Calculated properties

* CuSeO<sub>4</sub> [#62]: r²SCAN b-axis hole effective mass 4.2 m₀, m<sub>h</sub>* along c 6.3 m₀, hole effective mass along a 16 m₀
* NiP [#61]: r²SCAN imaginary dielectric function ε<sub>2</sub> (interband only) at 0.5 eV 53, imaginary dielectric function ε<sub>2</sub> (interband only) at 0.75 eV 61, imaginary dielectric function ε<sub>2</sub> (interband only) at 1 eV 43, imaginary dielectric function ε<sub>2</sub> (interband only) at 1.25 eV 34, imaginary dielectric function ε<sub>2</sub> (interband only) at 1.5 eV 24, imaginary dielectric function ε<sub>2</sub> (interband only) at 2 eV 23
* InCdRh<sub>2</sub> [#225]: r²SCAN occupation n_4d per Rh atom 8.6, mean energy of the filled rhodium 4d states measured from the Fermi level -1.87 eV, occupation n_4d per Cd atom 9.9, mean energy of the filled cadmium 4d states measured from the Fermi level -8.72 eV, occupation n_5s per In atom 1.2, mean energy of the filled indium 5s states measured from the Fermi level -6.23 eV
* CrGaNiO<sub>4</sub> [#74]: r²SCAN+U volume 10 Å³ per atom
* LaRuCuGa2 [P4/nmm]: r²SCAN elastic constant C<sub>11</sub> 139 GPa, elastic constant C<sub>12</sub> 58.5 GPa, elastic constant C<sub>13</sub> 78.2 GPa, elastic constant C<sub>33</sub> 133 GPa, elastic constant C<sub>44</sub> 29.5 GPa, elastic constant C<sub>66</sub> 44.4 GPa
* Pt<sub>9</sub>Mn<sub>2</sub>Ta [#123]: r²SCAN bulk modulus K 242 GPa
* PdRhGe [#62]: r²SCAN unscreened Drude plasma energy 3.72 eV, minimum Drude plasma frequency over polarization directions 2.63 eV, first (lowest) plasmon energy 18.74 eV, solar energy absorption of an opaque layer 43 %, fraction of daylight transmitted by a 10-nm-thick film 23 %, hyperbolic bandwidth 0.00 eV
* Cs2NiAuBr6 [I4/mmm]: r²SCAN+U+rVV10 magnetic moment 0.0 μB per atom